Computed values

## CsLiZnS2 (I-4m2)
DFT-r2SCAN results
Li–S nearest-neighbor distance: 2.40 angstrom
Zn–S nearest-neighbor distance: 2.40 angstrom
Cs–S nearest-neighbor distance: 3.64 angstrom

## ordered Sr0.5Ca0.5Hf0.5Ti0.5O3 (F-43m)
DFT-r2SCAN results
Ti–O nearest-neighbor distance: 1.94 angstrom
Hf–O nearest-neighbor distance: 2.05 angstrom
Ca–O nearest-neighbor distance: 2.82 angstrom
Sr–O nearest-neighbor distance: 2.82 angstrom